{"formula": "LaTiGe₃", "sg": "P6₃/mmc", "case": "(101̄0) face", "xc": "DFT (r2SCAN)", "surface energy [J/m2]": 1.15}
{"formula": "Pd₅Te", "sg": "C2/m", "case": "(023) face", "xc": "DFT (r2SCAN)", "surface energy [J/m2]": 1.11}
{"formula": "InTa₇O₁₉", "sg": "P6̄c2", "case": "(0001) face", "xc": "DFT (r2SCAN)", "surface energy [J/m2]": 1.55}
{"formula": "YIn₃Al₈Sb₁₂", "sg": "P1", "case": "(101) face", "xc": "DFT (r2SCAN)", "surface energy [J/m2]": 0.56}
{"formula": "Ta₄GaC₃", "sg": "P6₃/mmc", "case": "(202̄1) face", "xc": "DFT (r2SCAN)", "surface energy [J/m2]": 2.51}
{"formula": "Gd₄C₂I₅", "sg": "Immm", "case": "(011) face", "xc": "DFT (r2SCAN)", "surface energy [J/m2]": 0.14}
{"formula": "Ca₅Pt₃", "sg": "I4/mcm", "case": "(101) face", "xc": "r2SCAN+rVV10", "surface energy [J/m2]": 0.88}
{"formula": "NaMgBO3", "sg": "C2/c", "case": "(001) surface", "xc": "DFT (r2SCAN)", "surface energy [J/m2]": 1.16}
{"formula": "BaGe2P2", "sg": "P42mc", "case": "(110) surface", "xc": "DFT (r2SCAN)", "remark": "may be polar", "surface energy [J/m2]": 0.77}
{"formula": "CaAg₅In", "sg": "Pnma", "case": "(104) face", "xc": "DFT (r2SCAN)", "surface energy [J/m2]": 0.86}
{"formula": "InSbTe2", "sg": "R3m", "case": "(0001) surface", "xc": "r2SCAN+rVV10", "surface energy [J/m2]": 0.26}
{"formula": "PrPdIn₅", "sg": "P4/mmm", "case": "(001) face", "xc": "DFT (r2SCAN)", "surface energy [J/m2]": 0.81}